First-principles data

adsorbate-free CoSi2(111) cut to expose an intact Si-Co-Si sandwich layer, B atom (bonded to 3 H, and to Si and Co of the surface) of intact adsorbed BH3, coverage 0.91 per nm²
functional: PBEsol ΔSCF on r2SCAN+rVV10 geometries
remark: its lab check passed, but had no case like this
B 1s binding energy (referenced to the Fermi level, calibrated to one measured line): 187.54 eV

Ga2O3 in the amorphous state, Ga atom (neighbours O at 1.81, 1.87 and 1.90 Å; H at 1.59 Å; nearest metal Ga at 3.12 Å; 1.59 Å from the defect) at an O vacancy holding one H (charge +1; as H on metal; the missing O was bonded to 3 Ga; nearest metals Ga at 2.0 Å, Ga at 2.0 Å, Ga at 2.2 Å, Ga at 3.1 Å and Ga at 3.3 Å)
functional: HSE06 on r2SCAN geometries
remark: such values missed their lab check; a learned potential made the glass
⁷¹Ga quadrupole coupling C_Q (eQV_zz/h): -16.9 MHz
EFG asymmetry parameter η: 0.84

copper in Fm-3m, cubic, freestanding 1.14-nm-thick (110)-oriented thin film, 9 atomic layers, with 5.5 N atoms/nm² adsorbed in an ordered layer on the top face, 300 K, current along [1-10]
functional: RPBE on rescaled r2SCAN geometries
remark: not checked against measurements
G_ball/W (ΔEF = -0.2 eV): 7.58 G₀/nm
G_ball/W (ΔEF = -0.1 eV): 9.02 G₀/nm
G_ball/W (ΔEF = +0.1 eV): 7.98 G₀/nm
G_ball/W (ΔEF = +0.2 eV): 7.38 G₀/nm

interstitial Zn in amorphous WSi2, relaxed from the largest voids, mean over sites
functional: r²SCAN
remark: a learned potential made the glass
net atomic charge of Zn at its resting site from Bader analysis: 0.18 e
V_Bader(Zn) at the energy minimum: 12.5 Å3
m_Zn at the local minimum: 0 Bohr magnetons
shortest interatomic distance from Zn after relaxation: 2.42 Å

Ru(acac)2(CO)2* → Ru(acac)(CO)2* + acac* on Ru(0001) with 5.0 CH3 nm⁻² preadsorbed, 1.59 nm² cell, acac: acetylacetonate
functional: r2SCAN+rVV10//rev-vdW-DF2
remark: the same calculation in rev-vdW-DF2 missed its lab check on clean surfaces' barriers; any barrier to entering the layer is left out
ETS relative to the gas-phase reactant: -0.49 eV

vapor-phase ligand metathesis of TaH3(CH3O)2 with SiH4 giving TaH4(CH3O) and SiH3OCH3
functional: ωB97M-V//ωB97X-D3(BJ)
Eckart κ(T) for the highest transition state at T = 100 °C: 1
Eckart κ(T) for the highest transition state at T = 200 °C: 1
Eckart κ(T) for the highest transition state at T = 300 °C: 1
Eckart κ(T) for the highest transition state at T = 400 °C: 1

aqueous Si-O scission with HF2⁻ as the etching species (Si(OH)2F-OSi(OH)3 cluster for SiO2), 1 further explicit water, etchant at 1 mol/L, associative path
functional: ωB97M-V/SMD//B3LYP-D4
remark: this method missed its lab check; with so few waters the barrier may be far off
Gibbs energy of activation at 25 °C taken as the largest increase from the reactants or any preceding minimum: 38.2 kJ/mol
log10 of the Eyring rate constant per bond (s⁻¹) at 25 °C and 1 M etchant: 6.1
per-bond log_10(k_TST/L mol⁻¹ s⁻¹) at 25 °C in the dilute limit: 7.7

diamond cubic silicon, complex formed by Pt on a lattice site and S on a lattice site, in its lowest form at each charge
functional: HSE06
remark: the spin is unsure
change in defect formation energy at -1.5% volumetric strain under hydrostatic deformation, charge state 0: -45 meV
change in defect formation energy at +1.5% volumetric strain under hydrostatic deformation, charge state 0: 41 meV
change in defect formation energy at -2% biaxial strain in the (001) plane, most favorable orientation, charge state 0: -120 meV
change in defect formation energy at +2% biaxial strain in the (001) plane, most favorable orientation, charge state 0: 34 meV
formation enthalpy change of the defect in charge state 0 with uniaxial loading along [110] to -1% strain, preferred orientation: -53 meV
formation enthalpy change of the defect in charge state 0 with uniaxial loading along [110] to +1% strain, preferred orientation: -20 meV

beta-silicon nitride, complex formed by substitutional B on the Si site and substitutional Mg on the Si site, charge 0, spin 1/2, about C1 symmetry, nucleus: Si with 4 N at 1.70 to 1.85 Å, 1.85 Å from the atom with the most spin
functional: DD-PBE0 on HSE06 geometries
remark: the isotropic part lacks core polarization
isotropic hyperfine interaction with the ²⁹Si nucleus: 22.7 MHz
silicon-29 dipolar hyperfine coupling constant (A∥ − A_iso)/2: 0.70 MHz

amorphous SiO2 terminated with free OH groups at 1.4 per nm², etch step (*O)3Si(OH) + H2O(g) + H2O(g) → (*O)2Si(OH)2 + *OH + H2O(g) (H2O breaking the Si-O back bond, with a second H2O as the proton's relay), at the Si that starts bonded to O at 1.62, O at 1.64, O at 1.64 and O at 1.66 Å, whose 1.66 Å bond breaks, 1.45 nm² cell
functional: HSE06-D3(BJ)//r2SCAN+rVV10 with a ωB97M-V cluster correction
remark: r2SCAN+rVV10 missed its lab check on barriers; a higher saddle may lie on the way; one patch of a glass that a learned potential made; one site of one small amorphous model; the barrier may be largely the molecule's release from another site; the surface is metastable, as it has a lower form
activation barrier relative to the adsorbed reactants: 1.51 eV
relative TS energy (separated reactants = 0): -0.30 eV
activation energy of the reverse reaction starting from the adsorbed products: 2.00 eV

amorphous HfO2 with 6.7 OH per nm², reaction O-AlMe2* + H2O → O-AlMe(OH)* + CH4 (co-reactant's ligand exchange; following O-H* + AlMe3 → O-AlMe2* + CH4; the grafted Al is bonded to one O and one OH of the surface), 1.19 nm² cell
functional: transition-state theory on r2SCAN+rVV10
remark: this method missed its lab check on barriers; a higher saddle may lie on the way; one patch of a glass that a learned potential made; the barrier may be largely the molecule's release from another site
log10 of the rate constant in s⁻¹ from the adsorbed state at 300 °C: 4.9
log10 of the rate constant in s⁻¹ from the adsorbed state at 400 °C: 6.1

aqueous cleavage of the Si-B bond of SiF3-BH3⁻ (a cluster model of boron-doped silicon) by water, 3 further explicit waters, in pure water, associative path
functional: ωB97M-V/SMD//B3LYP-D4
remark: this method missed its lab check
ΔG‡ component at 25 °C from the electronic energy in vacuum: 87.6 kJ/mol
continuum solvation correction ΔΔG_solv to the free-energy barrier at 25 °C: 2.8 kJ/mol
zero-point energy contribution to the Gibbs free energy of activation at 25 °C: 4.3 kJ/mol
thermal enthalpy component of the free energy barrier at 25 °C: -3.1 kJ/mol
ΔG‡ − ΔH‡ at 25 °C (entropic term, −TΔS‡): 49.5 kJ/mol

B/P co-doped amorphous silica (3 B and 2 P per 14 Si, Si28B6P4O75 supercell), reaction B-O + H2S → B-SH + H-O of one molecule with one B-O bond, at one 1.36 Å bond picked for a low product, with the attacked B bonded to 3 O, and the leaving O to 1 B and 1 Si at an angle of 149° to the bond, with the molecule beside it, before it reacts
functional: r2SCAN+rVV10
remark: the glass is a bond-switching model
B–O distance (attacked atom to leaving atom): 1.36 Å
d(B–S) between the attacked atom and the S from the molecule: 5.06 Å
interatomic distance between the reacting molecule's S and the migrating H: 1.34 Å
distance d(O–H) between the leaving and transferred atoms: 5.94 Å

m-zirconia, complex formed by substitutional Ta on the Zr site and substitutional Y on the Zr site, charge +1, spin 1/2, about C1 symmetry, nucleus: Zr with 7 O at 2.03 to 2.34 Å, 2.17 Å from the atom with the most spin
functional: HSE06
remark: the isotropic part is numerically unsure by about 3 MHz; the isotropic part lacks core polarization
⁹¹Zr Fermi contact term A_iso: 11.6 MHz

As diffusion along the Σ11 (113)[1-10] symmetric tilt grain boundary in fcc Rh
functional: r²SCAN
remark: this method missed its lab check
Em(As_Rh–V_Rh) along [1-10]: 1.26 eV
Em(As_Rh–V_Rh) along [33-2]: 1.54 eV
arsenic interstitial or interstitialcy migration barrier in the [1-10] direction: 2.02 eV
arsenic interstitial or interstitialcy migration barrier in the [33-2] direction: 2.12 eV

In-Ga-Zn oxide (amorphous, 2:3:1 metal atomic ratio), Zn atom (bonded to 5 O; 3.46 Å from the defect) at an O vacancy (charge 0; the missing O was bonded to 1 In and 2 Ga; nearest metals Ga at 1.7 Å, Ga at 1.8 Å, In at 2.6 Å, In at 3.2 Å and Zn at 3.5 Å)
functional: r²SCAN
remark: such values missed their lab check; a learned potential made the glass
⁶⁷Zn NQCC (C_Q): -23.9 MHz
EFG asymmetry parameter η: 0.28

an As dangling bond (backed by one Al, one Ga and one In) near the interface of Al2O3 on As-terminated In0.5Ga0.5As(001), 1.0 Å into the In0.5Ga0.5As from interface 2, the lower As-terminated (001) face of In0.5Ga0.5As against Al2O3, total charge 0, reaction: As• + H2O → As-OH + H
functional: RPBE
remark: one path at one site in one model; a route with other bond changes is lower; the released atom ends up bonded, not free; an end point may not be fully relaxed; more than one step, with one saddle converged; the path dips below its start; HSE06 and r2SCAN have different tops; not checked against measurements
ETS − EIS: 1.62 eV

bare Ir(111), band of the rock of SiH2 bonded to three Ir (mixed with the symmetric Ir-Si stretch of SiH2 bonded to three Ir; one mode per cell) at the reacting site before the step SiH3* → SiH2* + H* (earlier: SiH4 dissociates at its bond to H), 1.0 nm² cell
functional: r2SCAN+rVV10
remark: one H had left the Si atom beforehand, which the equation doesn't show
relative weight of the specified vibration in the band: 43 %

bilayer of GaSe-type GaInS2 (S-Ga-In-S from the bottom) on HfSe2 in AbC AccA stacking, sites lettered from the bottom, anions in capitals, strained to a common lattice
functional: rev-vdW-DF2
remark: not checked against measurements; sensitive to the choice of valence shells
interlayer gap Δz between the interfacial atomic planes: 3.079 Å

polar o-Hf0.5Zr0.5O2 co-doped with cation-site La (6.25%) and anion-site Cl (3.12%), stress-free, one quasi-random Hf15Zr15La2O62Cl2 cell
functional: HSE06
remark: not checked against measurements
calculated E_gap (counting any defect levels): 5.41 eV

gaseous TeO2(OH), name: hydroxodioxotellurium
functional: binary-encounter-Bethe (BEB) theory on G0W0 levels//ωB97X-D3(BJ)
remark: not checked against measurements
position of the maximum in the electron ionisation cross-section: 86 eV

α-alumina, complex formed by substitutional Ga on the Al site and substitutional La on the Al site, charge -1, spin 1/2, about C1 symmetry, nucleus: La with 10 O at 2.13 to 3.04 Å, part of the defect, 3.31 Å from the atom with the most spin
functional: r2SCAN on HSE06 geometries
remark: this charge is never the stable one; the isotropic part lacks core polarization
¹³⁹La isotropic hyperfine coupling constant: 14.6 MHz
axial component T of the ¹³⁹La A-tensor (A∥ = a_iso + 2T): 0.72 MHz

CCHCHCCHC adsorbed on Mo/Si-terminated tetragonal MoSi2(110)
functional: RPBE//rev-vdW-DF2
remark: the same calculation in rev-vdW-DF2 missed its lab check
formation energy ΔEf with respect to gaseous CH4 and H2: 8.25 eV

single adatom of W on the Pt(111) substrate capped with one pseudomorphic Ru layer
functional: r2SCAN+rVV10
remark: not checked against measurements; the adatom is metastable, as it's lower once it enters or rearranges the surface; the program warned about an electronic state; the slab's magnetism may be an artefact; the added element's arrangement is assumed
ΔE_hop, easy direction: 0.445 eV
energy barrier for the exchange mechanism with a surface atom: 0.707 eV

surface-hydroxylated anatase TiO2(001) (4.7 OH_t/nm²), Ti atom (in C9H24N3Ti; bonded to 3 N, and to O of the surface) of the adsorbed product of the step O-H* + Ti(NEtMe)4 → O-Ti(NEtMe)3* + HNEtMe, coverage 0.78 per nm²
functional: r2SCAN on r2SCAN+rVV10 geometries
remark: the real surface's full reconstruction is left out; the product may have lower forms
ground-state QTAIM charge of Ti: 2.03 e
Q_Bader of Ti (final state, incl. core-hole charge): 1.77 e
Bader electron gain ΔN of the adsorbate in response to core ionization (overestimates the transferred charge): 0.18

an extra Ru atom in amorphous Sc2O3, mean over cells' lowest sites
functional: PBEsol on r2SCAN geometries
remark: not checked against measurements; a learned potential made the glass
(3+/4+) charge transition level above the VBM: 1.12 eV
(2+/3+) charge transition level above the VBM: 1.61 eV
(1+/2+) charge transition level above the VBM: 1.93 eV
(0/1+) charge transition level above the VBM: 2.40 eV
acceptor ionization energy (1−/0): 3.33 eV

Zr single atom on a free-standing 1H-MoTe2 monolayer with a single O-for-Te substitution in the top Te layer, where it lands from above, in a periodic sheet of 63 atoms
functional: HSE06+rVV10 on r2SCAN+rVV10 geometries
remark: the spin state depends on the k-mesh
E_HOMO − E_vac (atom side): -4.68 eV
LUMO energy relative to the vacuum level on the atom's side: -3.83 eV

amorphous Si2N2O, reaction Si-O + H2S → Si-SH + H-O of one molecule with one Si-O bond, at one 1.64 Å bond picked as typical, with the attacked Si bonded to 1 O and 3 N, and the leaving O to 2 Si at an angle of 114° to the bond
functional: r2SCAN on r2SCAN+rVV10 geometries
remark: not checked against measurements; a learned potential made the glass; other bonds change too
encounter complex energy relative to the infinitely separated molecule and glass: 1.94 eV

antiparallel bilayer of H-WTe2 on HfS2 sliding from AbC AcA to AbC BaB stacking, sites lettered from the bottom, anions in capitals, strained to a common lattice
functional: r2SCAN+rVV10
remark: not checked against measurements; rough, as the gap is nearly or fully closed
peak interlayer shear stress (out of AbC AcA stacking): 502 MPa

clean (001) surface of Si0.5Ge0.5, 2×1-reconstructed, band of the symmetric Si-H stretch of SiH2 bonded to two Si (one mode per cell) at the reacting site after the step Si2H6(g) → Si2H5* + H* (at the two atoms of one dimer (bare Si and bare Si)), 2.5 nm² cell
functional: r2SCAN+rVV10
remark: the product may have lower forms
harmonic vibrational wavenumber ν̃: 2179 1/cm
anharmonic vibrational frequency in the Morse approximation: 2100 1/cm
harmonic vibrational frequency upon H-to-D isotopic substitution: 1559 1/cm

adsorbate-free rutile-type SnO2(110), ordered monolayer of the amine C12H27N (R-NH2 → RNH2*, R = dodecyl), 3.11 molecules per nm², 2 per cell
functional: rev-vdW-DF2
remark: this kind of calculation missed its lab check; sensitive to the slab's thickness
d_SAM (top uncoated-surface atom to top adsorbate atom, excl. H): 8.9 Å

Ga-Zn-O in the amorphous phase (Ga:Zn at. ratio 1:5), H atom (neighbours Zn at 1.67 Å (which has 3 O), Zn at 1.74 Å (4 O), Zn at 2.22 Å (4 O); nearest O at 2.41 and 2.65 Å) at interstitial H (charge -1; as H on metal; nearest metals Zn at 1.7 Å, Zn at 1.7 Å, Zn at 2.2 Å, Zn at 2.8 Å and Zn at 3.4 Å)
functional: LAK on r2SCAN geometries
remark: such values missed their lab check, which had only other elements; a learned potential made the glass; usually not the lowest form at this charge
²H QCC (C_Q): 0.053 MHz
EFG asymmetry parameter η: 0.26